Calculated properties

- Al5P2As3 (space group Cm): DFT (PBEsol) hole effective mass mh* harmonically averaged over directions 0.279 mₑ